DFT results

An O atom (bonded to 2 In and 1 Ga; to 3 In and 1 Ga without the defect; 2.63 Å from the defect) at an O vacancy holding one H (charge +1; as H on metal; the missing O was bonded to 1 In, 2 Ga and 1 Zn; nearest metals Ga at 1.8 Å, Zn at 2.1 Å, In at 2.3 Å, Ga at 2.3 Å and Ga at 3.4 Å) in amorphous form of InGaZnO4 was studied in LAK on r²SCAN geometries (remark: such values missed their lab check; a learned potential made the glass; the sign means little, as η is near 1), where its quadrupole coupling C_Q of ¹⁷O equals -4.53 MHz.